Computed values

We ran r2SCAN on an ordered alloy with P substituting for 1 of 16 W atoms in wolfram (space group #229) (W15P (Pm-3m), neutral cell, [100] uniaxial tension with lateral and shear stresses relaxed) and found that its distance between the W-W neighbours that the load stretches most (at 12.5% tensile strain) is 3.556 Å, its distance between the W-W neighbours that the load stretches most (at 13.9% tensile strain) is 3.616 Å, its distance between the W-W neighbours that the load stretches most (at 15% tensile strain) is 3.658 Å, its distance between the W-W neighbours that the load stretches most (at 16.2% tensile strain) is 3.719 Å and its distance between the W-W neighbours that the load stretches most (at 17.5% tensile strain) is 3.773 Å.